First-principles data

Q: What does MS-B86bl give for palladium at the copper position (Pd$_{Cu}$) in Cu$_{2}$BeSiTe$_{4}$ (space group I$\bar{4}$2m) (1 in 8) (remark: doubtful: it includes the strain energy of another functional's geometry)?
A: The ΔE$_{sub}$ is 0.07 eV.